When Al₂Fe₅ (R3̄m) is calculated with r2SCAN meta-GGA, the d ln μ/d ln V of the magnetic moment μ is 0.93 and the bulk modulus of elasticity is 138 GPa. We ran r2SCAN meta-GGA on Al₈EuFe₄ (I4/mmm) and found that its d ln μ/d ln V of the magnetic moment μ is 0.97 and its bulk modulus of elasticity is 103 GPa. When Sr8CoMn2N8 (C2/m) is calculated with r2SCAN meta-GGA, the d ln μ/d ln V of the magnetic moment μ is 0.47 and the bulk modulus of elasticity is 65.8 GPa. When Co₆LaZn₆ (Immm) is calculated with r2SCAN meta-GGA, the d ln μ/d ln V of the magnetic moment μ is 0.76 and the bulk modulus of elasticity is 117 GPa. When Cu2NiGeO4 (Fmm2) is calculated with r²SCAN+U, the d ln μ/d ln V of the magnetic moment μ is -0.08 and the bulk modulus of elasticity is 124 GPa. We ran r2SCAN meta-GGA on YCoIn (C2/m) and found that its d ln μ/d ln V of the magnetic moment μ is 1.01 and its bulk modulus of elasticity is 77.8 GPa. When IrRh₅V₆ (C2/m) is calculated with r2SCAN meta-GGA, the d ln μ/d ln V of the magnetic moment μ is 5.70 and the bulk modulus of elasticity is 238 GPa. When Cr4Mn3 (I4/mmm) is calculated with r2SCAN meta-GGA, the d ln μ/d ln V of the magnetic moment μ is 0.89 and the bulk modulus of elasticity is 90.9 GPa. We ran r2SCAN meta-GGA on Mg2MnPd9 (P4/mmm) and found that its d ln μ/d ln V of the magnetic moment μ is 0.44 and its bulk modulus of elasticity is 148 GPa. We ran r2SCAN meta-GGA on CeIr2Si2 (I4/mmm) and found that its d ln μ/d ln V of the magnetic moment μ is 2.51 and its bulk modulus of elasticity is 154 GPa. We ran r2SCAN meta-GGA on BaCa₄Mg (P4/mmm) and found that its d ln μ/d ln V of the magnetic moment μ is -0.48 and its bulk modulus of elasticity is 16.7 GPa. When HfMnRhRu (F4̄3m) is calculated with r2SCAN meta-GGA, the d ln μ/d ln V of the magnetic moment μ is 0.52 and the bulk modulus of elasticity is 190 GPa. We ran r2SCAN meta-GGA on CrRh₂Ru (Pmm2) and found that its d ln μ/d ln V of the magnetic moment μ is 1.64 and its bulk modulus of elasticity is 247 GPa. We ran r2SCAN meta-GGA on CrSi₂Zr (Pbam) and found that its d ln μ/d ln V of the magnetic moment μ is 3.62 and its bulk modulus of elasticity is 134 GPa. When Y3Co4Ga4 (I-43m) is calculated with r2SCAN meta-GGA, the d ln μ/d ln V of the magnetic moment μ is 4.29 and the bulk modulus of elasticity is 91.6 GPa. When As₄Cr (C2/c) is calculated with r2SCAN meta-GGA, the d ln μ/d ln V of the magnetic moment μ is 2.19 and the bulk modulus of elasticity is 56.7 GPa.